First-principles data

With DFT-PBE, we obtain for chlorine substituting for oxygen (ClO) in KBe₂BO₃F₂ (R32, rhombohedral) (1-in-12 replacement) a net μ_spin per cell of 1 μ_B and a largest atomic spin magnetic moment of 0.112 μ_B.